[r2SCAN, by a search for non-collinear orders] Mn6FeAlSi2 [I4/m]: M_tot (noncollinear) = 4.17 μB per formula unit
[r2SCAN] alpha-quartz silica, without spin polarization: ΔH_f = -3.02 eV/atom; vs measured: SiO2 (α-quartz, P3121): formation enthalpy = -911 kJ/mol (298 K)
[r2SCAN] GdFe3B2 [P6/mmm]: crystallographic density D_x = 8.26 g/cm3, crystal binding energy relative to isolated atoms = 5.27 eV/atom, N(E_F) = 0.49 per eV per atom
[r2SCAN] RhSn4 [I4_1/amd]: crystallographic density D_x = 7.85 g/cm3, energy relative to the most stable decomposition products = 99 meV/atom, crystal binding energy relative to isolated atoms = 3.84 eV/atom, N(E_F) = 0.50 per eV per atom